First-principles data

| compound | symmetry | experimental value | theory | result |
|---|---|---|---|---|
| Mn4FeCo10Ge5 | No. 166 | - | r²SCAN + spin-orbit coupling | magnetocrystalline anisotropy constant -0.0019 MJ/m³; E_MAE -0.0002 meV per magnetic atom |
| TiTaMoCo | No. 216 | - | r²SCAN + spin-orbit coupling | magnetocrystalline anisotropy constant 0.041 MJ/m³; E_MAE 0.015 meV per magnetic atom |
| NiRhPd2 | Cm | - | r²SCAN + spin-orbit coupling | magnetocrystalline anisotropy constant 0.67 MJ/m³; E_MAE 0.11 meV per magnetic atom; anisotropy field B_a 3.0 T; magnetic hardness parameter κ 1.65; theoretical maximum energy product 61 kJ/m³ |
| Fe7Co | No. 47 | - | r²SCAN + spin-orbit coupling | magnetocrystalline anisotropy constant 0.26 MJ/m³; E_MAE 0.019 meV per magnetic atom; anisotropy field B_a 0.26 T; magnetic hardness parameter κ 0.23; theoretical maximum energy product 476 kJ/m³ |
| Ba2SrFe2O6 | No. 139 | - | r²SCAN + spin-orbit coupling | magnetocrystalline anisotropy constant -0.25 MJ/m³; E_MAE -0.13 meV per magnetic atom |
| Ti3Co2Ga | No. 123 | - | r²SCAN + spin-orbit coupling | magnetocrystalline anisotropy constant -0.038 MJ/m³; E_MAE -0.010 meV per magnetic atom |
| V3Fe2Ga2 | R-3m | - | r²SCAN + spin-orbit coupling | magnetocrystalline anisotropy constant -0.20 MJ/m³; E_MAE -0.023 meV per magnetic atom |
| MgFeRuP2 | No. 119 | - | r²SCAN + spin-orbit coupling | magnetocrystalline anisotropy constant -0.47 MJ/m³; E_MAE -0.21 meV per magnetic atom |
| YFeO3 | No. 194 | YFeO3 (Pnma): magnetic anisotropy constant = 0.043 MJ/m³ (uniaxial constant Ku) | r²SCAN + spin-orbit coupling | magnetocrystalline anisotropy constant 0.83 MJ/m³; E_MAE 0.33 meV per magnetic atom |
| Ca2Ni16In | R3m | - | r²SCAN + spin-orbit coupling | magnetocrystalline anisotropy constant 0.80 MJ/m³; E_MAE 0.075 meV per magnetic atom; anisotropy field B_a 5.0 T; magnetic hardness parameter κ 2.51; theoretical maximum energy product 32 kJ/m³ |
| CoPt2 | I4/mmm | - | r²SCAN + spin-orbit coupling | magnetocrystalline anisotropy constant -1.58 MJ/m³; E_MAE -0.41 meV per magnetic atom |
| Y2HfCo2 | No. 71 | - | r²SCAN + spin-orbit coupling | magnetocrystalline anisotropy constant 0.81 MJ/m³; E_MAE 0.26 meV per magnetic atom |
| Fe5Rh4Ir | P4/mmm | - | r²SCAN + spin-orbit coupling | magnetocrystalline anisotropy constant 0.51 MJ/m³; E_MAE 0.085 meV per magnetic atom; anisotropy field B_a 0.66 T; magnetic hardness parameter κ 0.42; theoretical maximum energy product 662 kJ/m³ |
| Fr2MnPo2 | No. 72 | - | r²SCAN + spin-orbit coupling | magnetocrystalline anisotropy constant 0.23 MJ/m³; E_MAE 0.34 meV per magnetic atom |
| TiCoCuIn | F-43m | - | r²SCAN + spin-orbit coupling | magnetocrystalline anisotropy constant 0.040 MJ/m³; E_MAE 0.015 meV per magnetic atom |
| FeNi5Al2 | No. 55 | - | r²SCAN + spin-orbit coupling | magnetocrystalline anisotropy constant 0.12 MJ/m³; E_MAE 0.065 meV per magnetic atom; anisotropy field B_a 0.56 T; magnetic hardness parameter κ 0.73; theoretical maximum energy product 55 kJ/m³ |